Computed values

| crystal | symmetry | system | functional | remark | result |
|---|---|---|---|---|---|
| LaSbO₄ | Pbcn | (100) facet, 8.1 Å film | PBE0@PBE | - | calculated smallest direct gap 4.961 eV |
| TaNbP₂ | Pmm2 | point defect Hf_Ta (site 3 of 4), 25% Hf | r2SCAN | - | average DOS within approximately ±0.4 eV of the Fermi level 0.307 states/eV per atom |
| NaBiSSe | Pmn2₁ | (100) facet, 4.2 Å film | PBE | - | E_vac − E_CBM 3.0 eV |
| alpha-B | R-3m | neutral He interstitial, 48-atom cell, from the pure elements | PET-OMAD-S (machine-learned potential) | - | formation enthalpy 1.4 eV |
| In₂GaP₃ | Imm2 | (100) facet, 6.1 Å film | PBEsol | - | mean NN distance 2.411 Å; slab thickness between the outermost nuclei 4.552 Å; shortest interatomic distance 2.314 Å |
| CdMnBr₃Cl | - | two-dimensional crystal | PBEsol | doubtful | harmonic average of the effective mass of holes over crystal directions 1.029 m_0 |
| Si5Ge3 | P1 | - | PBE | - | cell volume per atom 20 Å3/atom |
| ScGa2Al3N6 | C2/m | - | PBE | - | average distance between Sc and its 6 nearest neighbours 2.192 Å; average distance between Ga and its 6 nearest neighbours 2.141 Å |